Calculated properties

Crystal & Case & Theory & Remark & Activation energy of the vacancy hop relative to Ru's own (barrier difference less binding) [eV] \\
\hline
copper in place of an ruthenium atom in amorphous Ru72B28 & avg. over sites & PBEsol on r2SCAN geometries & the same calculation in r2SCAN missed its lab check; a learned potential made the glass; some hops differ from the host atom's; sites were chosen for an easy hop of the host's atom & -0.40 \\